Calculations on interstitial Re in Al6Re (Cmcm) with DFT-r2SCAN (remark: not checked against measurements; a lower path may exist) yield a migration volume (along a) of -3.1 Å³, a Vineyard attempt frequency (along a) of 0.88 THz and a magnitude of the saddle's imaginary frequency (along a) of 1.0 THz.